Formula; System; Method; Remark; Lower limit of log10 of the uptake-rate ratio Ru(0001)/InGaZnO4 at 150 °C; Lower limit of log10 of the uptake-rate ratio Ru(0001)/InGaZnO4 at 250 °C; Lower limit of log10 of the uptake-rate ratio Ru(0001)/InGaZnO4 at 350 °C; Upper bound of log_10(r_Ru(0001)/r_InGaZnO4), r = uptake rate, at 150 °C; Upper bound of log_10(r_Ru(0001)/r_InGaZnO4), r = uptake rate, at 250 °C; Upper bound of log_10(r_Ru(0001)/r_InGaZnO4), r = uptake rate, at 350 °C
bare Ru(0001) versus amorphous InGaZnO4 with 6.9 OH per nm²; initial uptake of tricarbonyl(2,3-dimethylbutadiene)ruthenium with no inhibitor, precursor at 10 Pa; transition-state theory on rev-vdW-DF2//r2SCAN+rVV10 (no better than guessing on published processes); "this method missed its lab check on sticking probabilities; first steps on ideal surfaces, not a film's selectivity; one patch of a glass that a learned potential made; the limits are for a further step that takes 1 s or no time; the slab has a lower form; this approach missed its lab check on selectivity; uptake on Ru(0001) may be too high"; 9.4; 8.8; 8.4; 14.6; 13.1; 11.8